Formula & Symmetry & Functional & K/μ & Speed of longitudinal sound waves [km s⁻¹] & Sound velocity v$_T$ (shear mode) [km s⁻¹] & Average sound velocity [km s⁻¹] & θ$_{Debye}$ [K] & κ$_L$,min [W/m·K] \\
\hline
F$_3$NaV & Pnma & r2SCAN+U & 2.32 & 5.65 & 2.96 & 3.31 & 428 & 1.2 \\